LDA run on Cs₃BS₃ (space group P6₃/m, no. 176) finished: enthalpy of formation = -1.1 eV per atom
r2SCAN run on Pb₂Si (space group P3m1, no. 156) finished: enthalpy of formation = 0.4 eV per atom
PBEsol run on La3YO8 (space group Cm) finished: enthalpy of formation = -2.9 eV per atom
revTPSS run on ScPd₂Zn₂ (space group P3̄m1, no. 164) finished: enthalpy of formation = -0.5 eV per atom
optPBE-vdW run on LaGeAl (space group P63/mmc) finished: enthalpy of formation = -0.7 eV per atom
SCAN+rVV10 run on Mo₂GaC (space group R3m, no. 160) finished: enthalpy of formation = -0.1 eV per atom
SOGGA run on CsNa₂As (space group Fm3̄m, no. 225) finished: enthalpy of formation = -0.2 eV per atom
r2SCAN run on W₂TiMoS₈ (space group P3m1, no. 156) (remark: doubtful: it includes the strain energy of another functional's geometry) finished: enthalpy of formation = -1.0 eV per atom